formula; symmetry; method; result
rhombohedral SrNiH6; #166; DFT-PBEsol; Debye temperature from elastic constants 429.7 K
tetragonal VNbO5; #129; GW (G0W0 from HSE06); computed band gap Eg 3.50 eV